Calculated properties

compound & symmetry & system & theory & electron affinity [eV] \\
\hline
tetragonal NaGaO2 & #122 & (110) facet, 7.3 Å film & DFT (PBEsol) & 3.3 \\
rhombohedral RbAlSbH & #160 & (11-20) facet, 13.1 Å film & DFT-LDA & 2.8 \\
monoclinic BaTiS4 & #15 & (001) facet, 13.9 Å film & DFT (PBEsol) & 4.0 \\
La2STe2 & Cmc21 & (100) surface, 9.0 Å film & DFT (r2SCAN) & 3.1 \\